Simulation summary

hybrid DFT (HSE06) run on Cu2InBTe2Se2 (space group P1) finished: average Te nearest-neighbor distance = 2.296 angstrom
rMS-RPBEl run on CoNiSi2 (space group No. 99), lattice parameters set to PtNiSi2 values finished: D(E) averaged from about 0.2 eV below to about 0.2 eV above EF = 0.545 states/eV per atom, Fermi velocity averaged over the Fermi surface = 2.301 10⁵ m/s, spin polarisation in the vicinity of the Fermi level = -59.86 %, maximum atom-resolved spin moment = 0.859 μB
DFT (PBEsol) run on ordered Sr0.5Ca0.5Sb2 (space group No. 2), biaxial ε∥ = -0.5%, (001) plane finished: softest optical mode frequency at q = 0 (negative if unstable) = 40.56 1/cm
PET-OMAD-S (machine-learned potential) run on HfTaNbSi6 (space group No. 3) finished: enthalpy of formation = -0.61 eV/atom
DFT (PBEsol) run on CaPd2AsP3 (space group No. 44), biaxial ε∥ = +1.2%, (001) plane finished: computed Eg = 0.00 eV
hybrid DFT (HSE06) run on Zr3Pt3GeSi2 (space group Imm2) finished: frequency of the highest optical mode at Γ in the computed cell = 324.4 1/cm
SevenNet-l3i5 (machine-learned potential) run on Ba2RuCdO6 (space group No. 12) finished: atomic volume = 14.9 Å^3/atom
DFT (r2SCAN) run on Fr3HBrCl (space group No. 12) finished: theoretical density = 4.911 g/cm3, ⟨dNN⟩ = 3.465 angstrom, unit-cell edge length a = 26.14 angstrom, cell length b = 4.984 angstrom, unit-cell edge length c = 8.639 angstrom, ∠(a, c) of the conventional cell = 109.3 °
WC run on SrAg5 (space group F-43m), at 2 GPa (remark: doubtful) finished: D(E) averaged from about 0.2 eV below to about 0.2 eV above EF = 0.490 states/eV per atom
PET-OMat-S+D3(BJ) (machine-learned potential) run on MgSc2SnN4 (space group I-42m) finished: softest optical mode frequency at q = 0 (negative if unstable) = 182.0 1/cm
DSH run on BiAs3S6 (space group No. 26) finished: computed Eg = 1.61 eV
DFT (PBEsol) run on RuCuGa2 (space group No. 123) finished: theoretical density = 9.557 g/cm3, ⟨dNN⟩ = 2.580 angstrom, unit-cell edge length a = 4.173 angstrom, unit-cell edge length c = 3.034 angstrom, mean distance d_avg of the 8 nearest atoms from the Cu site = 2.580 angstrom
DFT (PBEsol) run on MgZn4SeTe4 (space group R3m) (remark: without LO-TO splitting) finished: ω_max(Γ) = 293 1/cm
DFT (PBEsol) run on In3GaSb4 (space group Pmm2) finished: Debye temperature derived from elastic moduli = 202.5 K
PET-OMat-S (machine-learned potential) run on Ni5In (space group C2/m) finished: atomic volume = 12.2 Å^3/atom
DFT (PBEsol) run on ScIrCoGa (space group No. 216) finished: enthalpy of formation = -0.63 eV/atom
BLYP run on YPd2Ga (space group No. 225) finished: D(E) averaged from about 0.2 eV below to about 0.2 eV above EF = 0.542 states/eV per atom, Fermi velocity averaged over the Fermi surface = 6.440 10⁵ m/s
MACE-MPA-0 (machine-learned potential) run on CaAg4Zn2 (space group No. 139) finished: c44 = 14.77 GPa, νH = 0.358, polycrystalline P-wave velocity = 3.389 km s⁻¹, transverse sound velocity vt of the polycrystalline aggregate = 1.593 km s⁻¹, Debye temperature derived from elastic moduli = 199.8 K
DFT (r2SCAN) run on InGaY4N6 (space group No. 8) finished: mean distance d_avg of the 4 nearest atoms from the Y site = 2.296 angstrom
HSE06+D3 run on CaMgBiI (space group No. 166) finished: unit-cell edge length a = 4.671 angstrom, unit-cell edge length c = 44.02 angstrom, theoretical density = 4.795 g/cm3, ⟨dNN⟩ = 3.024 angstrom
DFT (PBEsol) run on MgPd2As (space group Fm-3m) (remark: without LO-TO splitting) finished: ω_max(Γ) = 259 1/cm
SCAN run on Rb2ZrCl2Br4 (space group No. 12), under uniaxial strain of +2% in the [010] direction, other dimensions fixed finished: computed Eg (direct) = 3.311 eV
hybrid DFT (HSE06) run on SrPdF6 (space group No. 225), biaxial ε∥ = +3%, (001) plane finished: computed Eg (direct) = 4.422 eV, E(ε) − E(0) = 11.11 meV/atom, mean in-plane stress σ∥ (positive = tensile) = 3.145 GPa
DFT (PBEsol) run on Zr4AgGa (space group No. 97) (remark: without LO-TO splitting) finished: ω_max(Γ) = 269 1/cm
hybrid DFT (HSE06) run on Ba2Au2SnSbGe4 (space group No. 38) finished: computed Eg = 0.00 eV
PET-OMAD-S (machine-learned potential) run on PtCu3 (space group Pm-3m) finished: atomic volume = 12.3 Å^3/atom
PET-OMAD-S (machine-learned potential) run on ScIn2N3 (space group No. 44) finished: softest optical mode frequency at q = 0 (negative if unstable) = 102.1 1/cm, orientation-averaged phonon thermal conductivity at room temperature = 45.98 W/m-K, average κL at room temperature (isotopically pure) = 46.21 W/m-K
SevenNet-l3i5 (machine-learned potential) run on MgGa2O3Se (space group No. 1) finished: softest optical mode frequency at q = 0 (negative if unstable) = 114.3 1/cm
SOGGA run on NiCoS2 (space group No. 115) (remark: not the ground state) finished: net magnetization = 0.33 μB/atom
DFT (r2SCAN) run on RuW3CN3 (space group No. 187) finished: atomic volume = 10.2 Å^3/atom
DFT (PBEsol) run on NaHClBr (space group No. 8) finished: enthalpy of formation = -1.12 eV/atom
DFT (r2SCAN) run on KLu2NbO6 (space group No. 12) finished: low-frequency dielectric constant = 16.9